## monoclinic hafnium oxide (P2_1/c, no. 14), Al–H complex (Al_Hf–H_i), N↑ − N↓ equivalent to 1 μB at q = +1 and 0 μB at q = 0
HSE06 results
remark: the same atoms are lower as another defect
generalised configuration coordinate offset ΔQ between the +1 and 0 charge states: 2.95 amu^½ Å
largest atomic displacement between the +1 and 0 charge states: 0.17 Å